1. La2AsSe [P4/mmm, no. 123]: AM05 calculated VBM–CBM gap 0.00 eV
2. Ag2CaAs2 [I4/mmm, no. 139]: r2SCAN meta-GGA formation energy from the elements -0.46 eV/atom
3. ordered In0.4Al0.6As0.6P0.4 [R3m, no. 160], at 3 gigapascals: HSE06 hybrid DFT calculated smallest direct gap 2.447 eV
4. AlB3As4 [R3m]: DFT (PBEsol) volume 15.7 Å³/atom
5. Sr3BPO3 [P63/mmc]: mBJ calculated VBM–CBM gap 3.42 eV
6. InTi3 [I4/mmm, no. 139]: HSE06 hybrid DFT frequency of the lowest Γ-point optical mode (negative values denote imaginary frequencies) 48.61 cm⁻¹
7. WSe3 [Im-3], -3% biaxial strain in the (001) plane: GFN1-xTB (tight binding) calculated VBM–CBM gap 0.00 eV
8. NiRu2Hf3 [P4/mmm, no. 123], in the Hf3Ru2Ir lattice: HSE06 hybrid DFT calculated VBM–CBM gap 0.00 eV
9. PbZn2SiSbP3 [P1, no. 1]: r2SCAN meta-GGA volume 23.3 Å³/atom
10. Ti2HgCl4 [C2/m], at 0.5 GPa: DFT-LDA calculated smallest direct gap 0.258 eV
11. SrCaNI [P-3m1]: PET-MAD-S 1.6 (machine-learned potential) frequency of the lowest Γ-point optical mode (negative values denote imaginary frequencies) 50.54 cm⁻¹, directionally averaged lattice thermal conductivity κL at 300 K 2.841 W m⁻¹ K⁻¹, phonon thermal conductivity perpendicular to the c-axis at 300 K 3.421 W m⁻¹ K⁻¹, κL along the c axis at 300 K 1.681 W m⁻¹ K⁻¹, average lattice thermal conductivity of the isotopically pure crystal at 300 K 2.845 W m⁻¹ K⁻¹
12. BaHOAt [C2/m, no. 12]: AM05 directional harmonic mean hole mass ⟨1/mh*⟩⁻¹ 1.200 m_e
13. AlGa3CO4 [Cc]: DFT (PBEsol) directional harmonic mean hole mass ⟨1/mh*⟩⁻¹ 1.002 m_e, polycrystalline shear modulus in the Voigt-Reuss-Hill approximation 56.74 GPa, Hill Young's modulus EH 146.7 GPa, highest phonon frequency at q = 0 for the cell used in the calculation 819.6 cm⁻¹, alloy formation enthalpy from the Cmc21 parent compounds Al4CO4 and Ga4CO4 4.638 meV/atom, isotropic Poisson ratio (VRH) 0.293
14. Ni2W [Immm, no. 71], (001) biaxial strain, ε = -2%: r2SCAN meta-GGA frequency of the lowest Γ-point optical mode (negative values denote imaginary frequencies) 152.2 cm⁻¹
15. ZnNa2KH5 [Immm, no. 71], (001) biaxial strain, ε = -1.5%: HSE06 hybrid DFT calculated smallest direct gap 2.933 eV
16. YSH [P-6m2, no. 187], ε_biax = +1.6% in the (11-20) plane, all other strains zero: AM05 strain energy per atom 5.371 meV/atom, average in-plane normal stress (+ tensile, − compressive) 3.598 GPa